DFT results

1. trigonal InAlMo2O8 (P-3m1): r2SCAN lattice constant a 5.574 angstrom, c 7.211 angstrom, density 3.952 g/cm^3, mean nearest-neighbor separation 1.864 angstrom, min. O–1NN distance 1.723 angstrom, maximum first-shell bond length around oxygen 1.888 angstrom
2. Ti7Ir (Pm-3): optB88-vdW electronic DOS in a window of about ±0.2 eV centered on the Fermi energy 1.836 states/eV per atom